DFT results

Formula  Case  Functional  Remark  Thermochemical threshold energy at 0 K [eV]
gas-phase dissociative electron attachment e⁻ + SiMe2(OSiMe3)2 → (CH3)2SiOSi(CH3)2OSi(CH3)3⁻ (rearranged) + CH3  parent molecule: octamethyltrisiloxane  PBE0-D3(BJ)//ωB97X-D3(BJ)  not checked against measurements  2.84